DFT results

tetragonal ZrSr2GeO6 (#87) was studied in DFT (r2SCAN), where its computed least direct gap equals 4.91 eV.
Within hybrid DFT (HSE06), tetragonal SnHgAg2Se4 (#121) is found to have a computed least direct gap of 0.38 eV.
trigonal V12Sr19O49 (#143) was studied in hybrid DFT (HSE06), where its computed least direct gap equals 2.90 eV.
Measurements on TlSbS2 (P-1) find a smallest direct gap of 1.69 eV (300 K, reflectivity). Within hybrid DFT (HSE06), TlSbS2 (Cm) is found to have a computed least direct gap of 0.72 eV.